First-principles data

compound & space group & functional & remark & net magnetic moment [μB per atom] \\
\hline
Ho2 Ir1 Pt1 & P4/mmm & DFT (PBEsol) & 4f moments left out & 0.00 \\
Pt2InSn & P-6m2 & DFT (PBEsol) & - & 0.00 \\
Be1 Cu2 I4 & I4$_{1}$/a & r2SCAN+rVV10 & - & 0.00 \\
RhIrGa2 & Fm-3m & DFT (r2SCAN) & - & 0.00 \\
Cu6 Rh14 Sn9 & C2/m & DFT (PBEsol) & - & 0.00 \\
Cu1 S4 Sc1 Zn2 & P3m1 & DFT (r2SCAN) & - & 0.00 \\
Ta2NbCl7 & I4/mmm & r2SCAN+rVV10 & - & 0.00 \\
NpO3 & R-3c & DFT (r2SCAN) & - & 0.00 \\
Mg2 Zn11 & Pm$\bar{3}$ & DFT (r2SCAN) & - & 0.00 \\
S4 Te3 Y4 & C2/m & DFT (r2SCAN) & - & 0.00 \\
B1 F1 O1 & Iba2 & r2SCAN+D4 & - & 0.00 \\
Ge1 Hf1 Rh2 & I4/mmm & DFT (r2SCAN) & - & 0.00 \\